Computed values

Ba substituting for Y in YScO3 [Imma] (1 in 6) was studied in GGA-PBEsol (remark: doubtful: the moment doesn't fit the electron count, so bands are partly filled on this k-mesh), where its calculated largest gap near EF equals 3.758 eV and its calculated E_LUMO − E_HOMO equals 0.000 eV. In experiments on YScO3 (phase not stated), the band gap is 5.8 eV (film, co-sputtered on Ge).